## CuAuTe$_{2}$ (C2/m)
r2SCAN+rVV10 results
unscreened Drude plasma frequency ħω_p: 4.24 eV
minimum principal-axis bare plasma energy ħω_p,min: 2.32 eV
energy of the lowest-lying plasmon: 15.49 eV
plasmonic quality factor −ε$_{1}$/ε$_{2}$ at 633 nm: 0.03
opaque-surface solar absorptance α$_{sol}$: 46 %
daylight transmittance of a 10 nm film: 31 %

## SnNb$_{3}$O$_{6}$ (P6$_{3}$/mcm)
r²SCAN results
mean Bader charge on tin atoms: 1.52 e
mean Bader charge on niobium atoms: 1.96 e
mean Bader charge on oxygen atoms: -1.23 e

## V$_{2}$Cr$_{3}$ (I4/mmm)
r²SCAN results
shear modulus μ: 78.4 GPa
Young modulus: 193 GPa
Poisson ratio (ν): 0.23
calculated density: 6.72 g/cm³
hydrostatic bulk modulus: 118 GPa
universal anisotropy factor A$_{U}$: 0.46

## NaSnP (P6$_{3}$mc)
r2SCAN+rVV10 results
in-plane (ab) electron effective mass: 0.26 m0
effective electron mass in the c direction: 0.49 m0

## RhIrO$_{4}$ (Cmmm)
r²SCAN results
maximum sphere-projected spin moment: 0.19 μB

## Ta$_{2}$IrPd$_{6}$ (C2/m)
r²SCAN results
ε$_{2}$ at 3 eV excluding the intraband (Drude) term: 22
ε$_{2}$ at 5 eV excluding the intraband (Drude) term: 9.1

## Ti2MnRu (Fm-3m)
r²SCAN results
R(450 nm): 53 %
R(550 nm): 53 %
R(633 nm): 52 %
R(650 nm): 52 %

## Ti2MnNi2Al5 (P4/mbm)
r²SCAN results
shortest Ni–Al distance: 2.39 angstrom
shortest Ti–Ni distance: 2.49 angstrom
shortest Mn–Al distance: 2.69 angstrom

## Sr$_{2}$In$_{3}$Bi$_{3}$ (Pmmm)
r2SCAN+rVV10 results
remark: metallic, and in good metals electrons carry most of the heat
B/G ratio: 2.24
longitudinal elastic wave velocity (v$_{l}$): 2.86 km/s
transverse elastic wave velocity v$_{t}$: 1.51 km/s
Debye-averaged speed of sound: 1.69 km/s
T$_{Debye}$: 162 K
κ$_{ph}$,min: 0.34 W m⁻¹ K⁻¹

## RaPa$_{2}$S$_{5}$ (I4/mcm)
r2SCAN+rVV10 results
magnitude of the spin contribution to the protactinium magnetic moment in the presence of SOC: 0.70 μB
total spin magnetic moment with spin-orbit coupling: 1.87 μB per formula unit

## Sr2CuSi3 (Fmmm)
r²SCAN results
N(E$_{F}$): 0.13 per eV per atom

## Sc6RuSn2 (P-62m), 119Sn Mössbauer spectrum
r²SCAN results
tin isomer shift referenced to SnO$_{2}$ or CaSnO$_{3}$: 1.77 mm/s
Sn Mössbauer ΔE$_{Q}$: -0.39 mm/s
electric field gradient V$_{zz}$ at Sn: 4.68 ×10²¹ V/m²
electric field gradient asymmetry η at the tin nucleus: 0.00

## FrSc5S8 (C2/m)
r²SCAN results
mean atoms-in-molecules (AIM) basin volume for Fr: 38.7 Å3
mean atoms-in-molecules (AIM) basin volume for Sc: 10.2 Å3
mean atoms-in-molecules (AIM) basin volume for S: 29.6 Å3

## Y3RhPd2 (Cmmm)
r²SCAN results
plasma frequency ω$_{p}$: 5.39 eV
rms band velocity at the Fermi level: 6.77 ×10⁵ m/s
bulk resistivity × electron mean free path: 11.8 ×10⁻¹⁶ Ω m²
ω$_{p}$,min: 5.26 eV
ω$_{p}$,max: 5.56 eV
ρ$_{0λ}$ along the best axis: 11.3 ×10⁻¹⁶ Ω m²

## Li$_{3}$Rh$_{2}$NpS$_{6}$ (C2/m)
r²SCAN results
magnetic moment per atom: 0.0 μB per atom

## Fr3PaF8 (I4/mmm)
r2SCAN shifted to the HSE06 gap with spin–orbit coupling results
static refractive index n(0): 1.54
optical dielectric constant: 2.38
n at 589 nm: 1.55
long-wavelength birefringence: 0.001
Δn(589 nm): 0.001
Abbe coefficient: 63